{"compound": "tetragonal CsNaMg2Sb2", "space_group": "#99", "method": "r²SCAN", "density [g/cm³]": 3.574, "mean distance to the nearest neighbour [Å]": 3.130, "lattice constant a [Å]": 4.745, "lattice constant c [Å]": 9.243, "mean distance from the Sb site to its 4 nearest neighbours [Å]": 2.912}
{"compound": "tetragonal Sc3CoRuNi", "space_group": "#139", "method": "mBEEF", "remark": "doubtful: a missing or small moment may come from starting with too little spin, or none", "density of states within about 0.4 eV of the Fermi level [states/eV per atom]": 0.423, "energy of mixing from Sc3Ru2Ni and Sc3Co2Ni in the P4/mmm structure [meV/atom]": 23.23}